Calculated properties

ZrAlC2 (space group P4/mmm) was studied in PET-OMAD-S (machine-learned potential), where its VRH shear modulus G equals 105.1 GPa, its Young's modulus E in the Hill approximation equals 267.2 GPa, its second-order elastic constant C11 equals 384.8 GPa, its second-order elastic constant C12 equals 117.0 GPa, its second-order elastic constant C13 equals 103.4 GPa and its second-order elastic constant C33 equals 341.7 GPa.

Within MACE-MPA-0 (machine-learned potential), Y2Sc2AlInP6 (space group P2/m) is found to have a VRH shear modulus G of 34.87 GPa, a Young's modulus E in the Hill approximation of 92.48 GPa, a ν (Hill average) of 0.326, a longitudinal sound velocity v_l (polycrystalline) of 5.781 km s⁻¹, a polycrystalline shear wave velocity of 2.937 km s⁻¹ and an elastic Debye temperature θ_D of 358.8 K.

Mo6PtAl (space group Pm-3) was studied in MACE-MPA-0 (machine-learned potential), where its VRH shear modulus G equals 90.74 GPa, its Young's modulus E in the Hill approximation equals 244.5 GPa, its second-order elastic constant C11 equals 447.5 GPa, its second-order elastic constant C12 equals 175.6 GPa and its second-order elastic constant C44 equals 68.86 GPa.

LaBiGa2O6 (space group R3) was studied in SevenNet-0+D3(BJ) (machine-learned potential), where its VRH shear modulus G equals 65.02 GPa, its Young's modulus E in the Hill approximation equals 168.9 GPa, its second-order elastic constant C11 equals 259.1 GPa, its second-order elastic constant C12 equals 128.7 GPa, its second-order elastic constant C13 equals 77.57 GPa and its second-order elastic constant C33 equals 197.9 GPa.

Within PET-OMat-S (machine-learned potential), Sn2Si4CGe5 (space group P3m1) is found to have a VRH shear modulus G of 29.48 GPa, a Young's modulus E in the Hill approximation of 76.67 GPa, a second-order elastic constant C11 of 92.38 GPa, a second-order elastic constant C12 of 51.34 GPa, a second-order elastic constant C13 of 37.02 GPa and a second-order elastic constant C33 of 145.4 GPa.

Hf3Ti3AuAl2 (space group Amm2) was studied in MACE-MPA-0 (machine-learned potential), where its VRH shear modulus G equals 40.75 GPa and its Young's modulus E in the Hill approximation equals 110.2 GPa.

HfZr2N3 (space group P2/m) was studied in MACE-MPA-0 (machine-learned potential), where its VRH shear modulus G equals 127.6 GPa, its Young's modulus E in the Hill approximation equals 328.7 GPa, its highest phonon frequency at q = 0 for the cell used in the calculation equals 479.3 cm^-1, its energy per atom referenced to the P21/m atomic arrangement equals 6.055 meV per atom, its ν (Hill average) equals 0.288 and its longitudinal sound velocity v_l (polycrystalline) equals 6.804 km s⁻¹.

Ba2CaSi6 (space group P-3m1) was studied in PET-OMat-S (machine-learned potential), where its VRH shear modulus G equals 33.23 GPa, its Young's modulus E in the Hill approximation equals 82.41 GPa, its second-order elastic constant C11 equals 109.0 GPa, its second-order elastic constant C12 equals 42.00 GPa, its second-order elastic constant C13 equals 31.92 GPa and its second-order elastic constant C33 equals 64.84 GPa.

Hg3SSeTe (space group Imm2) was studied in PET-OMat-S (machine-learned potential), where its VRH shear modulus G equals 14.19 GPa, its Young's modulus E in the Hill approximation equals 38.10 GPa, its ν (Hill average) equals 0.343, its longitudinal sound velocity v_l (polycrystalline) equals 2.831 km s⁻¹, its polycrystalline shear wave velocity equals 1.385 km s⁻¹ and its elastic Debye temperature θ_D equals 146.7 K.

MnFe4Co2 (space group Fmm2) was studied in MEAM (force field), where its VRH shear modulus G equals 70.14 GPa and its Young's modulus E in the Hill approximation equals 186.9 GPa.

Within PET-OMAD-S (machine-learned potential), MgAuSn (space group F-43m) (on the lattice of MgCuSn) is found to have a VRH shear modulus G of 38.00 GPa, a Young's modulus E in the Hill approximation of 104.0 GPa, a second-order elastic constant C11 of 175.5 GPa, a second-order elastic constant C12 of 109.9 GPa, a second-order elastic constant C44 of 41.92 GPa and a ν (Hill average) of 0.368.

Within MACE-MPA-0 (machine-learned potential), Mn2FePtPd4 (space group Pmm2) (remark: not the ground state) is found to have a VRH shear modulus G of 64.81 GPa, a Young's modulus E in the Hill approximation of 170.5 GPa, a ν (Hill average) of 0.316, a longitudinal sound velocity v_l (polycrystalline) of 4.683 km s⁻¹, a polycrystalline shear wave velocity of 2.431 km s⁻¹ and an elastic Debye temperature θ_D of 329.3 K.

Ru4PtNi3 (space group P4/mmm) was studied in PET-OMat-S (machine-learned potential), where its VRH shear modulus G equals 113.1 GPa, its Young's modulus E in the Hill approximation equals 294.6 GPa, its second-order elastic constant C11 equals 370.2 GPa, its second-order elastic constant C12 equals 178.8 GPa, its second-order elastic constant C13 equals 199.9 GPa and its second-order elastic constant C33 equals 337.9 GPa.

Within MACE-MPA-0 (machine-learned potential), Hf2Zr2N3 (space group R3m) is found to have a VRH shear modulus G of 90.06 GPa, a Young's modulus E in the Hill approximation of 237.1 GPa, a second-order elastic constant C11 of 378.0 GPa, a second-order elastic constant C12 of 143.3 GPa, a second-order elastic constant C13 of 137.4 GPa and a second-order elastic constant C33 of 347.9 GPa.

GaIn5N6 (space group P-6m2) was studied in PET-OMat-S (machine-learned potential), where its VRH shear modulus G equals 54.83 GPa, its Young's modulus E in the Hill approximation equals 143.8 GPa, its second-order elastic constant C11 equals 209.1 GPa, its second-order elastic constant C12 equals 124.4 GPa, its second-order elastic constant C13 equals 85.75 GPa and its second-order elastic constant C33 equals 158.8 GPa.

Within MACE-MPA-0 (machine-learned potential), titanium orthosilicate (space group F-43m) (on the lattice of SnSiO4) is found to have a VRH shear modulus G of 28.81 GPa, a Young's modulus E in the Hill approximation of 75.83 GPa, a second-order elastic constant C11 of 94.71 GPa, a second-order elastic constant C12 of 55.77 GPa, a second-order elastic constant C44 of 37.46 GPa and a ν (Hill average) of 0.316.